{"formula": "CdIn₂", "sg": "No. 12", "case": "(001)-oriented surface, 22.8 Å film", "xc": "DFT-PBE", "remark": "doubtful: it includes the strain energy of another functional's geometry", "surface energy [J/m2]": 0.21}